Simulation summary

At the r2SCAN meta-GGA level, InGa2BP4 (R3m) (constrained to the InGa2BAs4 lattice) (remark: without LO-TO splitting) shows a highest Γ-point phonon frequency of 660 cm^-1.
At the SevenNet-0+D3(BJ) (machine-learned potential) level, Sn4SiGe3 (Cm) (-0.5% uniaxial deformation along [001]) (remark: without LO-TO splitting) shows a highest Γ-point phonon frequency of 321 cm^-1.
According to DFT (PBEsol), HfV2Rh9 (P-3m1) (remark: without LO-TO splitting) has a highest Γ-point phonon frequency of 272 cm^-1.
At the HSE06 hybrid DFT level, AuIn2 (Fm-3m) (+0.75% uniaxial deformation along [110]) (remark: without LO-TO splitting) shows a highest Γ-point phonon frequency of 118 cm^-1.
According to DFT (PBEsol), TaNbV3 (Cm) (pressure: 9 GPa) (remark: without LO-TO splitting) has a highest Γ-point phonon frequency of 247 cm^-1.
At the r2SCAN meta-GGA level, Be2Cd2ZnTe5 (R3m) (remark: without LO-TO splitting) shows a highest Γ-point phonon frequency of 475 cm^-1.
According to PET-OMAD-S (machine-learned potential), MgRh5 (R32) (remark: without LO-TO splitting) has a highest Γ-point phonon frequency of 323 cm^-1.
According to PET-OMat-S (machine-learned potential), Y3PtZn3Si2 (P-62m) (remark: without LO-TO splitting) has a highest Γ-point phonon frequency of 284 cm^-1.
According to HSE06 hybrid DFT, In2Ga2PAs3 (P3m1) (pressure: 4 GPa) (remark: without LO-TO splitting) has a highest Γ-point phonon frequency of 353 cm^-1.
At the MACE-MPA-0+D3(BJ) (machine-learned potential) level, PbLa2SnO6 (R3) (remark: without LO-TO splitting) shows a highest Γ-point phonon frequency of 541 cm^-1.
At the DFT-LDA level, BaSb2Te4 (R-3m) (remark: without LO-TO splitting) shows a highest Γ-point phonon frequency of 173 cm^-1.
According to r2SCAN meta-GGA, SrMg2SbBi (P3m1) (remark: without LO-TO splitting) has a highest Γ-point phonon frequency of 240 cm^-1.
According to HSE06 hybrid DFT, Ag2SiSe3 (P2_1/c) (uniaxial strain ∥ [010]: -3.6%, transverse dimensions constant) (remark: without LO-TO splitting) has a highest Γ-point phonon frequency of 478 cm^-1.
According to DFT (PBEsol), IrRhPt10 (I4/mmm) (+3% equibiaxial strain in (001), other strain components zero) (remark: without LO-TO splitting) has a highest Γ-point phonon frequency of 184 cm^-1.
At the DFT (PBEsol) level, Ba3In4O9 (R3) (remark: without LO-TO splitting) shows a highest Γ-point phonon frequency of 645 cm^-1.
According to rVV10, TiSn3Se8 (P2/m) (remark: without LO-TO splitting) has a highest Γ-point phonon frequency of 242 cm^-1.
According to DFT (PBEsol), Fe5SiAs (P4/mmm) ((001) in-plane biaxial strain of -1%) (remark: without LO-TO splitting) has a highest Γ-point phonon frequency of 340 cm^-1.
At the PET-OMat-S (machine-learned potential) level, WV2C2Si (P6_3/mmc) (remark: without LO-TO splitting) shows a highest Γ-point phonon frequency of 632 cm^-1.
At the r2SCAN meta-GGA level, Ca2Co4B4ON (Cmmm) (remark: without LO-TO splitting) shows a highest Γ-point phonon frequency of 1157 cm^-1.
At the SevenNet-l3i5 (machine-learned potential) level, CsNa2CuO2 (I4/mmm) (remark: without LO-TO splitting) shows a highest Γ-point phonon frequency of 589 cm^-1.
At the DFT (PBEsol) level, KInTe2 (I-4m2) (remark: without LO-TO splitting) shows a highest Γ-point phonon frequency of 185 cm^-1.
According to HSE06 hybrid DFT, HfCoGe2 (P4/nmm) ((110) in-plane biaxial strain of +3%) (remark: without LO-TO splitting) has a highest Γ-point phonon frequency of 320 cm^-1.
At the PET-OMAD-S+D3(BJ) (machine-learned potential) level, TlSiS3 (P-31m) ((0001) in-plane biaxial strain of +1%) (remark: without LO-TO splitting) shows a highest Γ-point phonon frequency of 535 cm^-1.
According to r2SCAN meta-GGA, Ga2PAs (P3m1) (remark: without LO-TO splitting) has a highest Γ-point phonon frequency of 380 cm^-1.
According to DFT (PBEsol), LaZr3 (P-6m2) (remark: without LO-TO splitting) has a highest Γ-point phonon frequency of 164 cm^-1.
At the PET-MAD-S 1.6 (machine-learned potential) level, ScAgSSe (R3m) (remark: without LO-TO splitting) shows a highest Γ-point phonon frequency of 342 cm^-1.
At the DFT (PBEsol) level, Zr2Ti3Ir (R-3m) (remark: without LO-TO splitting) shows a highest Γ-point phonon frequency of 346 cm^-1.
According to r2SCAN meta-GGA, MgIr2Ga (Fm-3m) (remark: without LO-TO splitting) has a highest Γ-point phonon frequency of 349 cm^-1.
At the EAM (force field) level, Ta4W (R-3m) (-4.5% uniaxial deformation along [11-20]) (remark: without LO-TO splitting) shows a highest Γ-point phonon frequency of 170 cm^-1.
According to HSE06 hybrid DFT, ZrNbSiC (P63mc) (remark: without LO-TO splitting) has a highest Γ-point phonon frequency of 619 cm^-1.
According to MACE-MPA-0 (machine-learned potential), Re2CoAl3 (P4/mmm) (remark: without LO-TO splitting) has a highest Γ-point phonon frequency of 347 cm^-1.
According to DFT (PBEsol), Au2Ga2SSe3 (C2) (remark: without LO-TO splitting) has a highest Γ-point phonon frequency of 327 cm^-1.